r²SCAN predicts that CaY in R-3m, no. 166 has an average QTAIM atomic volume of Ca of 25.5 Å3 and an average QTAIM atomic volume of Y of 49.3 Å3. r²SCAN gives Sc4IrCu3 in R-3m, no. 166 an average QTAIM atomic volume of Sc of 11.0 Å3, an average QTAIM atomic volume of Ir of 28.5 Å3 and an average QTAIM atomic volume of Cu of 20.8 Å3. r²SCAN+rVV10 predicts that C13H24ClNO in P-1 has an average QTAIM atomic volume of C of 9.7 Å3, an average QTAIM atomic volume of H of 5.8 Å3, an average QTAIM atomic volume of O of 19.3 Å3, an average QTAIM atomic volume of N of 7.2 Å3 and an average QTAIM atomic volume of Cl of 34.6 Å3. r²SCAN predicts that Ti3Fe5As4 in Pm, no. 6 has an average QTAIM atomic volume of Ti of 10.4 Å3, an average QTAIM atomic volume of Fe of 12.2 Å3 and an average QTAIM atomic volume of As of 19.1 Å3. r²SCAN+U gives NaNiCo3O8 in C2/m, no. 12 an average QTAIM atomic volume of Na of 9.4 Å3, an average QTAIM atomic volume of Ni of 6.7 Å3, an average QTAIM atomic volume of Co of 6.9 Å3 and an average QTAIM atomic volume of O of 13.3 Å3. r²SCAN predicts that Y8IrPd2 in C2/m, no. 12 has an average QTAIM atomic volume of Y of 20.7 Å3, an average QTAIM atomic volume of Ir of 45.1 Å3 and an average QTAIM atomic volume of Pd of 38.8 Å3. r²SCAN gives ZnGa2O4 in Imma, no. 74 an average QTAIM atomic volume of Zn of 8.1 Å3, an average QTAIM atomic volume of Ga of 7.9 Å3 and an average QTAIM atomic volume of O of 12.0 Å3. r²SCAN predicts that Pd2Cu5Ag in I4/mmm, no. 139 has an average QTAIM atomic volume of Pd of 16.0 Å3, an average QTAIM atomic volume of Cu of 11.7 Å3 and an average QTAIM atomic volume of Ag of 14.7 Å3.